1. AsRuSe [P2₁], bismuth dopant on an arsenic site (site 1 of 2), 1 out of 12: r2SCAN cell parameter a 6.155 Å, unit-cell edge length b 6.125 Å, unit cell dimension c 6.242 Å, ⟨d⟩ from the doped site to its 4 NNs 2.597 Å, volume change per atom 1.695 %
2. NbNiSi₂ [P4/nmm], neutral silicon-on-niobium antisite defect, 32-atom host supercell: LDA (remark: doubtful) total spin moment per cell 0.008 μB
3. Al₅Co₂Ti [I4/mmm], nickel dopant on a cobalt site, 1 out of 8: PBEsol substitutional energy -0.20 eV
4. NpIr2Si2 [P4/nmm], neutral Ir vacancy (5-fold site), 40-atom cell: TM (remark: not the ground state) electronic density of states near the Fermi level (within about 0.4 eV) 0.990 states/eV per atom, DOS spin polarization near E_F 46.80 %, total spin moment per cell 27.84 μB, maximum site-projected spin moment 3.420 μB
5. Fe₃O₄ [I4₁/amd], lead dopant on an iron site (6-fold site), 1 out of 12: r2SCAN cell parameter a 6.060 Å, unit cell dimension c 8.548 Å, ⟨d⟩ from the doped site to its 6 NNs 2.243 Å, volume change per atom 4.027 %
6. AlC₂Nb₄Si [P6̄m2], (112̄0) facet, 7.8 Å thick film: MS1 electronic density of states near the Fermi level (within about 0.2 eV) 0.556 states/eV per atom
7. AuCu₂Ni₆Sn₃ [I4/mmm], neutral hydrogen at an interstitial site, 24-atom supercell, referenced to the pure elements: LDA (remark: doubtful: it includes the strain energy of another functional's geometry) formation energy 0.07 eV
8. ordered Mg₀.₅Cd₁.₅SnO₄ [Pm]: PBEsol average volume per atom 12.2 Å3/atom
9. Cl₆MnRh [C2], 2D form, number of layers: 1: LDA E_vac − E_VBM 6.36 eV
10. OS₇Sn₄ [R3]: PBEsol ΔE_f -0.33 eV/atom
11. PtAu2Zn [P4/mmm], In substituting for Au, 1 in 16: HSE06 substitutional energy -0.40 eV
12. GePdTi [P6̄2m]: r2SCAN calculated VBM–CBM gap 0.00 eV
13. O₇PV₃, (112̄0) thin film, film thickness ~8 Å, plane indexed on the ordered lattice: HISS (remark: doubtful: the k-points may have missed a band edge, or a crossing of bands) calculated VBM–CBM gap 3.41 eV
14. BaGa₆Mg₂ [Immm], zinc dopant on a gallium site (3-fold site), 1 out of 24: PBEsol electronic density of states near the Fermi level (within about 0.4 eV) 0.345 states/eV per atom
15. Al₂Fe [P4/mmm], copper dopant on an iron site, 1 out of 8: PBEsol+DMFT maximum long-time d-shell magnetic moment in the paramagnetic phase 0.634 μB, maximum instantaneous local moment of a d shell 1.744 μB
16. NbNi₃ [R3̄m], (0001) facet, 12.8 Å thick film: r²SCAN+rVV10 electronic density of states near the Fermi level (within about 0.2 eV) 0.455 states/eV per atom